Calculations on the gas-phase protolysis Ti(CH3)2Cp2 + HI → Ti(CH3)Cp2I + CH4 with transition-state theory with Eckart tunneling on ωB97M-V//ωB97X-D3(BJ) (remark: this method missed its lab check on rates) yield a log10 of the reaction efficiency k/k_coll at 100 °C in the high-pressure limit of -7.0, a log10 of the reaction efficiency k/k_coll at 200 °C in the high-pressure limit of -6.7, a log10 of the reaction efficiency k/k_coll at 300 °C in the high-pressure limit of -6.4 and a log10 of the reaction efficiency k/k_coll at 400 °C in the high-pressure limit of -6.2.
With rev-vdW-DF2, we obtain for a pseudomorphically strained Al thin film on an adsorbate-free cubic TaN(100) substrate (remark: the same calculation in r2SCAN+rVV10 missed its lab check on wetting; depends on the slab's thickness, as the crystal is unstable; includes a change of the substrate itself; a soft, vacancy-free slab, unlike the real crystal) a formation energy per atom of monolayer 2 relative to the unstrained bulk metal of 0.09 eV and a Δγ = (EML/sub − E_sub − N E_bulk)/A of 0.03 J/m^2.
Calculations on an In atom (neighbours O at 1.98, 2.05 and 2.06 Å; nearest metal Ga at 3.29 Å; 2.38 Å from the defect) at an O vacancy (charge +2; the missing O was bonded to 2 In and 2 Zn; nearest metals In at 2.4 Å, In at 2.4 Å, Zn at 2.6 Å, Zn at 3.4 Å and Zn at 3.5 Å) in In-Ga-Zn oxide (amorphous, 2:1:3 metal atomic ratio) with HSE06 ΔSCF on r2SCAN geometries (remark: not checked against measurements; a learned potential made the glass; without the cell's charged background, about 0.2 eV higher per unit of positive charge) yield an In 3d core-level binding energy shift relative to the In average in the defect-free film of 1.46 eV.
With optB88-vdW on rev-vdW-DF2 geometries, we obtain for an ordered monolayer of the alkyne C6H10 (R-C≡CH → RCC* + ½ H2, R = butyl) on clean aluminum (111) surface (remark: this kind of calculation missed its lab check) a surface coverage that minimizes the energy per molecule (out of 3.63, 4.15 and 4.84) of 4.15 molecules/nm².